Computed values

Hg2STe (space group R3m) | DFT (PBEsol) | density of states within about 0.2 eV of the Fermi level 0.085 states/eV per atom | shear modulus (Hill average) 13.24 GPa | Young's modulus (Hill average) 36.37 GPa | elastic constant C11 69.67 GPa | elastic constant C12 36.75 GPa | elastic constant C13 34.87 GPa
Hf2CN (space group P4/mmm), (001) plane strained biaxially by -0.8% | PET-MAD-S 1.6 (machine-learned potential) | lowest optical phonon at the zone centre (negative if imaginary) 137.9 cm⁻¹
Tl2MgC2 (space group P-3m1) | PET-OMAD-S (machine-learned potential) | shear modulus (Hill average) 16.98 GPa | Young's modulus (Hill average) 46.70 GPa | elastic constant C11 133.3 GPa | elastic constant C12 68.49 GPa | elastic constant C13 44.40 GPa | elastic constant C33 55.99 GPa
SrCaZr2O6 (space group P4/mmm) | r2SCAN meta-GGA | mean electron effective mass 0.52 electron masses
Al2PAs (space group P-4m2) | DFT (PBEsol) (remark: without LO-TO splitting) | highest zone-center phonon frequency 413 cm⁻¹
FeRuBi2O6 (space group R3), +2% biaxial strain in (0001), no Poisson relaxation | r2SCAN meta-GGA (remark: doubtful: the average over energy may be far from the value at the Fermi level itself, and can even change the other way) | density of states within about 0.2 eV of the Fermi level 0.372 states/eV per atom
Sn3WS7Se (space group P3m1) | DFT-LDA (remark: doubtful: it includes the strain energy of another functional's geometry) | formation energy -0.44 eV per atom
NbHf3O8 (space group P-4m2) | DFT-LDA | calculated band gap 0.00 eV
WS2, two-dimensional crystal, biaxial strain ε_∥ = +0.75% | DFT-LDA (remark: without LO-TO splitting) | highest zone-center phonon frequency 440 cm⁻¹
Ni5PtFe2 (space group Pmmm) | PET-OMat-S (machine-learned potential) | lowest optical phonon at the zone centre (negative if imaginary) 116.6 cm⁻¹
Pb3Si5 (space group P3m1) | DFT (PBEsol) | density of states within about 0.2 eV of the Fermi level 0.268 states/eV per atom
GaP, two-dimensional crystal | DFT (PBE) | mean distance to the nearest neighbour 2.262 Å | height between the outermost atoms 0.000 Å | lattice constant a 3.917 Å | mean distance from the P site to its 3 nearest neighbours 2.262 Å
cubic perovskite MgCsF3 | DFT (PBE) | volume 15.3 Å³ per atom
W2Mo5N7 (space group P-6m2), +3% biaxial strain in the (0001) plane | DFT (PBEsol) | density of states within about 0.4 eV of the Fermi level 0.586 states/eV per atom | energy relative to the unstrained cell 37.19 meV/atom | mean in-plane stress, positive in tension 19.02 GPa
MgGeAs2 (space group Pna2_1) | SevenNet-l3i5 (machine-learned potential) | lowest optical phonon at the zone centre (negative if imaginary) 49.60 cm⁻¹
NiCoSi2 (space group P4/mmm) | DFT (PBEsol) | volume 10.7 Å³ per atom
GaInSeTe, two-dimensional crystal | DFT (PBE) | mean electron effective mass 0.15 electron masses
PbHgMn4 (space group P-6m2), (10-10) plane strained biaxially by +2.4% | DFT (PBEsol) (remark: doubtful) | energy relative to the unstrained cell 8.131 meV/atom
SnGeSb4Te8 (space group Cm), -1.2% biaxial strain in the (001) plane | DFT (PBEsol) | longest distance from Sn to its first shell of neighbours 3.331 Å | strain normal to the (001) plane 0.853 %
Ga2CrMn (space group Fm-3m) | DFT (PBE) | density of states within about 0.2 eV of the Fermi level 0.629 states/eV per atom | mean Fermi velocity 3.290 10⁵ m/s | spin polarisation near the Fermi level -57.34 % | largest spin moment on one atom 2.159 μB
AlSc2YN4 (space group I-4m2) | DFT (PBEsol) | formation energy -1.65 eV per atom
AgInBi2 (space group Immm) | DFT (PBE) | density of states within about 0.2 eV of the Fermi level 0.480 states/eV per atom | mean Fermi velocity 8.115 10⁵ m/s
GeSiO4 (space group Pmn2_1) | MACE-MPA-0 (machine-learned potential) | volume 8.9 Å³ per atom
KLaZr2O6 (space group Pmm2) | PBE0@PBE | calculated band gap 6.05 eV